Crystal	Space group	Case	Theory	Remark	Result
low-density a-InGaZnO₄ (ρ = 4.75 g/cm³)	-	In atom (bonded to 5 O; 3.04 Å from the defect) at an O vacancy (charge 0; the missing O was bonded to 3 In; nearest metals In at 1.9 Å, In at 2.0 Å, In at 3.0 Å, Zn at 3.3 Å and In at 3.6 Å)	r2SCAN meta-GGA	such values missed their lab check, which had only other elements; a learned potential made the glass	C_Q(¹¹⁵In) 407 MHz; electric field gradient asymmetry parameter 0.20
α-quartz O₂Si	P3₂21, no. 154	Ir in an interstitial position, net spin 0 μB at charge -1 and 1 μB at charge -2, in a metastable form at charge -2	HSE06 hybrid DFT	one vibration describes it poorly; such barriers missed their lab check, and real ones can be far lower	classical barrier for electron capture at charge state -1 (configuration-coordinate diagram) 0.81 eV